Computed values

We ran r2SCAN on Zr2IrGe2 in P4/mbm and found that its reflectance (450 nm) is 46 %, its reflectance (550 nm) is 48 %, its reflectance (633 nm) is 48 % and its reflectance (650 nm) is 50 %.
We ran r2SCAN on LiAg3Cl6 in Cmmm and found that its states at the Fermi level per eV per atom of its element (Ag 4d) is 0.31 and its states at the Fermi level per eV per atom of its element (Cl 3p) is 0.26.